cubic Laves phase ZrMo2: calculated and measured properties

Melting point: calculated: PBEsol 2121 K | lab: 1822 °C, or 2095 K